We ran DFT-PBE on rutile SnO2 and found that its relative total energy (P6222 phase taken as zero) is -385.7 meV per atom.
When alpha-quartz SiO2 is calculated with DFT-PBE, the relative total energy (P6222 phase taken as zero) is -8.62 meV per atom.
When WSi2 in Fm-3m, #225 is calculated with PW91 (remark: doubtful: it includes the strain energy of another functional's geometry), the relative total energy (P6222 phase taken as zero) is 748.4 meV per atom.